Calculated properties

ordered In0.25Ga0.25Al0.5N in #111 | DFT (r2SCAN) | average volume per atom: 11.9 Å³/atom
Pt1 S2 Sn1 Te2 in #10 | r²SCAN+D3(BJ) | average volume per atom: 25.8 Å³/atom